First-principles data

Task: estimate the PW91 result for Ag$_{3}$Pt(111) surface [Pm-3m, cubic] (film thickness 4.6 Å).
Answer: work function 4.97 eV

Q: What does r2SCAN give for a (111) film of Co (about 8 Å thick)?
A: The work function is 5.15 eV.